formula, symmetry, method, result
RaFe2(P2O7)2, P-1, r²SCAN+U, electron density-of-states effective mass 20 m_0; N_C (300 K) 2.2e+21 cm⁻³; energy distance to the next-lowest conduction band with the same spin orientation 0.05 eV; hole effective mass 11 m_0; valence-band density-of-states effective mass 10 m_0; effective valence band density of states (300 K) 7.9e+20 cm⁻³
KHg(SCN)3, P21/m, DFT-r2SCAN, electron density-of-states effective mass 1.5 m_0; N_C (300 K) 4.7e+19 cm⁻³; E_CB2 − E_CB1 0.43 eV; hole effective mass 2.9 m_0; valence-band density-of-states effective mass 2.8 m_0; effective valence band density of states (300 K) 1.2e+20 cm⁻³
NaLi3N4H8, "I-4, No. 82", DFT-r2SCAN, electron density-of-states effective mass 0.56 m_0; N_C (300 K) 1e+19 cm⁻³; E_CB2 − E_CB1 2.12 eV; hole effective mass 5.3 m_0; valence-band density-of-states effective mass 13 m_0; effective valence band density of states (300 K) 1.1e+21 cm⁻³
HfMgBa2S5, "Cmc21, No. 36", r²SCAN+rVV10, electron density-of-states effective mass 0.82 m_0; N_C (300 K) 1.9e+19 cm⁻³; E_CB2 − E_CB1 0.26 eV; hole effective mass 1.6 m_0; valence-band density-of-states effective mass 1.6 m_0; effective valence band density of states (300 K) 5.1e+19 cm⁻³
SrMn3P3O12, "Imma, No. 74", r²SCAN+U, electron density-of-states effective mass 1.9 m_0; N_C (300 K) 6.5e+19 cm⁻³; energy distance to the next-lowest conduction band with the same spin orientation 0.74 eV; hole effective mass 8.4 m_0; valence-band density-of-states effective mass 11 m_0; effective valence band density of states (300 K) 8.8e+20 cm⁻³
C15H14N3O2Pd, "P-1, No. 2", r²SCAN+rVV10, electron density-of-states effective mass 7.7 m_0; N_C (300 K) 5.4e+20 cm⁻³; E_CB2 − E_CB1 0.10 eV; hole effective mass 11 m_0; valence-band density-of-states effective mass 7.9 m_0; effective valence band density of states (300 K) 5.6e+20 cm⁻³
CuHg2AlTe4, Pmn21, r²SCAN+rVV10, electron density-of-states effective mass 0.063 m_0; N_C (300 K) 3.9e+17 cm⁻³; E_CB2 − E_CB1 0.38 eV; hole effective mass 0.73 m_0; valence-band density-of-states effective mass 0.90 m_0; effective valence band density of states (300 K) 2.1e+19 cm⁻³
VRh2Na3S6, "C2/m, No. 12", DFT-r2SCAN, electron density-of-states effective mass 1.9 m_0; N_C (300 K) 6.6e+19 cm⁻³; energy distance to the next-lowest conduction band with the same spin orientation 0.82 eV; absolute energy difference between the majority- and minority-spin conduction band edges 0.75 eV; hole effective mass 2.6 m_0; valence-band density-of-states effective mass 3.0 m_0
CoICl, "Pna21, No. 33", r²SCAN+U+rVV10, electron density-of-states effective mass 6.3 m_0; N_C (300 K) 3.9e+20 cm⁻³; energy distance to the next-lowest conduction band with the same spin orientation 0.00 eV; hole effective mass 2.9 m_0; valence-band density-of-states effective mass 3.6 m_0; effective valence band density of states (300 K) 1.7e+20 cm⁻³
C7H8Cl3N, "P21/c, No. 14", r²SCAN+rVV10, electron density-of-states effective mass 7.0 m_0; N_C (300 K) 4.7e+20 cm⁻³; E_CB2 − E_CB1 0.00 eV; hole effective mass 19 m_0; valence-band density-of-states effective mass 10 m_0; effective valence band density of states (300 K) 8e+20 cm⁻³
Bi5AuBa8, "I-4, No. 82", r²SCAN+rVV10, electron density-of-states effective mass 6.3 m_0; N_C (300 K) 3.9e+20 cm⁻³; E_CB2 − E_CB1 0.05 eV; hole effective mass 1.1 m_0; valence-band density-of-states effective mass 2.5 m_0; effective valence band density of states (300 K) 1e+20 cm⁻³
CrCuCs2S4, "C2/c, No. 15", r²SCAN+rVV10, electron density-of-states effective mass 9.4 m_0; N_C (300 K) 7.2e+20 cm⁻³; energy distance to the next-lowest conduction band with the same spin orientation 0.00 eV; hole effective mass 4.0 m_0; valence-band density-of-states effective mass 4.2 m_0; effective valence band density of states (300 K) 2.1e+20 cm⁻³